Computed values

Ca2TiSnO6 (space group R3m), on the lattice of Pb2TiSnO6 | hybrid DFT (HSE06) | calculated direct gap Eg,dir: 4.415 eV
erniggliite (Tl2As2SnS6) | DFT-PBEsol | lowest zone-centre optic mode frequency (negative when imaginary): 34.12 cm⁻¹
hexagonal InNbS4 (space group No. 187), +3% axial strain in the [11-20] direction | PBE+D3(BJ) | a-axis lattice constant: 3.396 Å | length of lattice vector c: 11.85 Å | ρ: 4.621 g/cc | average distance from each atom to its closest neighbor: 2.540 Å | smallest first-neighbour distance of niobium: 2.482 Å | maximum distance from Nb to its first-shell neighbors: 2.502 Å
trigonal MgZn3S2Te2 (space group No. 156) | PET-OMAD-S (machine-learned potential) | volume: 24 Å³/atom
trigonal chromium diselenide (space group No. 164) | rev-vdW-DF2 | a-axis lattice constant: 3.486 Å | length of lattice vector c: 5.638 Å | ρ: 5.874 g/cc | average distance from each atom to its closest neighbor: 2.479 Å | smallest first-neighbour distance of selenium: 2.479 Å | maximum distance from Se to its first-shell neighbors: 2.479 Å; vs observed: a = 3.399, c = 5.915 Å (octahedral coordination)
Pb2HfZrO6 (space group R3m) | DFT-PBEsol | volume: 14 Å³/atom
monoclinic silicon(IV) oxide (space group No. 5), -1% axial strain in the [010] direction | DFT-PBEsol | a-axis lattice constant: 7.663 Å | cell length b: 11.87 Å | length of lattice vector c: 4.941 Å | ρ: 1.942 g/cc | average distance from each atom to its closest neighbor: 1.621 Å | smallest first-neighbour distance of oxygen: 1.611 Å; vs observed: unstrained SiO2 (amorphous, fused quartz fiber): density = 2.2 g/cm³
LiCH3O3 (space group Pna21) | MACE-MPA-0+D3(BJ) (machine-learned potential) | heat of formation: -1.4 eV atom⁻¹
wurtzite InSb (space group P63mc), -0.75% uniaxial strain along [1-100] | DFT (LDA) | strain energy per atom: 0.307 meV atom⁻¹ | applied uniaxial stress (σ > 0 for tension): -0.425 GPa
trigonal Sc2InGaO6 (space group No. 164) | DFT (r2SCAN) | CBM effective mass: 0.31 m_e
Mg3ZnO4 (space group P4/mmm) | HSE06@PBE | calculated bandgap energy: 4.3 eV
L12 NiAu3 (space group Pm-3m) | DFT-PBE | G_VRH: 19.60 GPa | E_Hill: 56.26 GPa | C11: 154.8 GPa | C12: 140.0 GPa | C44: 36.73 GPa | νH: 0.435
rhombohedral In4AlAsSb4 (space group No. 166) | DFT-PBEsol | electronic DOS in a window of about ±0.2 eV centered on the Fermi energy: 0.587 states/eV per atom
hexagonal GdFe5 (space group No. 191) | r²SCAN+rVV10 | electronic DOS in a window of about ±0.2 eV centered on the Fermi energy: 0.833 states/eV per atom | spin polarization around the Fermi energy: -46.60 %
tetragonal ZnSn3O4 (space group No. 99), at 1 GPa | rev-vdW-DF2 | calculated direct gap Eg,dir: 1.613 eV
hexagonal In2GaAlO6 (space group No. 187) | PBEsol+D3(BJ) (remark: doubtful: it includes the strain energy of another functional's geometry) | heat of formation: -2.1 eV atom⁻¹
trigonal W2S3Se (space group No. 156), (0001)-plane biaxial strain: +1.2% | PBE+D3(BJ) | strain energy per atom: 4.415 meV atom⁻¹ | average in-plane stress (tensile positive): 3.296 GPa
fluorite-type platinum dialuminide (space group No. 225), (001)-plane biaxial strain: -1% | DFT-PBEsol | ρ: 8.126 g/cc | average distance from each atom to its closest neighbor: 2.548 Å | smallest first-neighbour distance of platinum: 2.548 Å | maximum distance from Pt to its first-shell neighbors: 2.548 Å | lattice strain Δd/d0 of the (001) planes: 1.338 %; vs observed: unstrained PtAl2 (Fm-3m): density = 7.963 g/cm³ (X-ray)
orthorhombic carborundum (space group No. 51) | DFT-PBE | ρ: 3.072 g/cc | average distance from each atom to its closest neighbor: 1.760 Å | a-axis lattice constant: 2.574 Å | cell length b: 3.406 Å | length of lattice vector c: 4.944 Å | C-site bond length averaged over the 4 nearest neighbours: 1.760 Å; vs observed: SiC (α, P63mc): density = 3.17 g/cm³ (ceramic, sintered with B and Al additions, about 99% dense)
cubic potassium cadmium trifluoride | PBE+D4 (remark: without LO-TO splitting) | highest-frequency Γ mode without LO–TO splitting: 420 cm⁻¹
SnSi4C5 (space group P3m1) | rSCAN | reciprocal of the direction-averaged inverse hole effective mass: 0.593 m_e
tetragonal Pb2CGe (space group No. 115) | optB88-vdW | volume: 26 Å³/atom
orthorhombic MgZnO2 (space group No. 31), +1% axial strain in the [010] direction | rigid-ion Morse (force field) | strain energy per atom: 0.080 meV atom⁻¹ | applied uniaxial stress (σ > 0 for tension): 0.227 GPa
hexagonal rubidium nickel trichloride (space group No. 194), +2% strain along the [0001] axis, no transverse cell relaxation | DFT-PBEsol | total magnetic moment per atom: 0.4 Bohr magnetons per atom